Calculations on monoclinic Pd₂As₂O₇ (C2/c) with r2SCAN yield an electron occupation of the 4d subshell per palladium atom of 8.5, a normalized first moment of the occupied Pd 4d projected density of states about the VBM of -1.50 eV, an electron occupation of the 4s subshell per arsenic atom of 0.6, a normalized first moment of the occupied As 4s projected density of states about the VBM of -10.21 eV, an electron occupation of the 4p subshell per arsenic atom of 1.2 and a normalized first moment of the occupied As 4p projected density of states about the VBM of -6.38 eV.